Computed values

Task: estimate the PET-OMat-S (machine-learned potential) result for Al4SbAs3 (space group #215).
Answer: Voigt–Reuss–Hill shear modulus 35.80 GPa, Young's modulus (Voigt–Reuss–Hill average) 90.02 GPa, max. Γ phonon freq. (computed cell) 372.9 cm^-1 and energy relative to the composition-weighted average of AlSb and AlAs in their F-43m forms 25.15 meV atom⁻¹

Task: estimate the PET-OMAD-S (machine-learned potential) result for Al3GaSb2As2 (space group #35).
Answer: Voigt–Reuss–Hill shear modulus 32.34 GPa, Young's modulus (Voigt–Reuss–Hill average) 81.47 GPa, max. Γ phonon freq. (computed cell) 348.9 cm^-1 and energy relative to the composition-weighted average of Al3GaSb4 and Al3GaAs4 in their P-43m forms 24.98 meV atom⁻¹

Q: What does PET-MAD-S 1.6 (machine-learned potential) give for Ag4SeTe (space group Pc) (remark: doubtful)?
A: The Voigt–Reuss–Hill shear modulus is 11.27 GPa, the Young's modulus (Voigt–Reuss–Hill average) is 31.79 GPa, the Poisson's ratio from the Hill-averaged bulk and shear moduli is 0.411, the longitudinal wave velocity of the polycrystalline aggregate is 3.046 km s⁻¹, the transverse sound velocity v_t of the polycrystalline aggregate is 1.184 km s⁻¹ and the Debye temperature derived from elastic moduli is 142.7 K.

Task: estimate the PET-OMat-S (machine-learned potential) result for Fe (space group #225).
Answer: Voigt–Reuss–Hill shear modulus 99.91 GPa, Young's modulus (Voigt–Reuss–Hill average) 229.4 GPa, elastic stiffness constant C11 168.6 GPa, elastic stiffness constant C12 78.62 GPa, elastic stiffness constant C44 169.1 GPa and Poisson's ratio from the Hill-averaged bulk and shear moduli 0.148
In the lab, Fe (Im-3m) shows a Young's modulus of 207 GPa (ingot iron). In the lab, Fe (α, Im-3m) shows a shear modulus of 82 GPa (293 K) and a Poisson's ratio of 0.29 (298 K).

Task: estimate the PET-OMat-S (machine-learned potential) result for Ga2SbP (space group #115).
Answer: Voigt–Reuss–Hill shear modulus 36.36 GPa, Young's modulus (Voigt–Reuss–Hill average) 89.65 GPa, energy relative to the composition-weighted average of GaSb and GaP in their F-43m forms 69.11 meV atom⁻¹, Poisson's ratio from the Hill-averaged bulk and shear moduli 0.233, longitudinal wave velocity of the polycrystalline aggregate 4.661 km s⁻¹ and transverse sound velocity v_t of the polycrystalline aggregate 2.751 km s⁻¹

Q: What does MACE-MPA-0 (machine-learned potential) give for Y2Re4SiGeC2 (space group Amm2)?
A: The Voigt–Reuss–Hill shear modulus is 55.26 GPa, the Young's modulus (Voigt–Reuss–Hill average) is 150.1 GPa, the max. Γ phonon freq. (computed cell) is 854.2 cm^-1, the Poisson's ratio from the Hill-averaged bulk and shear moduli is 0.358, the longitudinal wave velocity of the polycrystalline aggregate is 4.787 km s⁻¹ and the transverse sound velocity v_t of the polycrystalline aggregate is 2.252 km s⁻¹.

Q: What does SevenNet-l3i5+D3(BJ) (machine-learned potential) give for Y2In2Al3GaO12 (space group #146)?
A: The Voigt–Reuss–Hill shear modulus is 74.76 GPa, the Young's modulus (Voigt–Reuss–Hill average) is 196.4 GPa, the elastic stiffness constant C11 is 312.6 GPa, the elastic stiffness constant C12 is 161.9 GPa, the elastic stiffness constant C13 is 110.6 GPa and the elastic stiffness constant C33 is 228.5 GPa.

Q: What does SevenNet-l3i5 (machine-learned potential) give for InAl3O6 (space group #146)?
A: The Voigt–Reuss–Hill shear modulus is 105.6 GPa, the Young's modulus (Voigt–Reuss–Hill average) is 269.6 GPa, the elastic stiffness constant C11 is 380.9 GPa, the elastic stiffness constant C12 is 156.8 GPa, the elastic stiffness constant C13 is 104.5 GPa and the elastic stiffness constant C33 is 333.5 GPa.

Q: What does WC give for Al3InP4 (space group P-43m)?
A: The Voigt–Reuss–Hill shear modulus is 41.28 GPa, the Young's modulus (Voigt–Reuss–Hill average) is 105.6 GPa, the energy relative to the composition-weighted average of AlP and InP in their F-43m forms is 8.908 meV atom⁻¹, the Poisson's ratio from the Hill-averaged bulk and shear moduli is 0.279, the empirical Vickers hardness estimate is 6.233 GPa and the longitudinal wave velocity of the polycrystalline aggregate is 6.664 km s⁻¹.

Task: estimate the PET-OMAD-S (machine-learned potential) result for InGaS3 (space group #161).
Answer: Voigt–Reuss–Hill shear modulus 25.77 GPa, Young's modulus (Voigt–Reuss–Hill average) 69.77 GPa, elastic stiffness constant C11 137.5 GPa, elastic stiffness constant C12 68.71 GPa, elastic stiffness constant C13 46.89 GPa and elastic stiffness constant C33 120.7 GPa

Q: What does PET-OMAD-S (machine-learned potential) give for In3Al2P3As2 (space group Cm)?
A: The Voigt–Reuss–Hill shear modulus is 31.68 GPa, the Young's modulus (Voigt–Reuss–Hill average) is 81.94 GPa, the Poisson's ratio from the Hill-averaged bulk and shear moduli is 0.293 and the empirical Vickers hardness estimate is 4.783 GPa.

Q: What does PET-OMAD-S (machine-learned potential) give for GaVC2 (space group P63mc)?
A: The Voigt–Reuss–Hill shear modulus is 56.46 GPa, the Young's modulus (Voigt–Reuss–Hill average) is 151.9 GPa, the elastic stiffness constant C11 is 272.7 GPa, the elastic stiffness constant C12 is 153.4 GPa, the elastic stiffness constant C13 is 115.8 GPa and the elastic stiffness constant C33 is 194.8 GPa.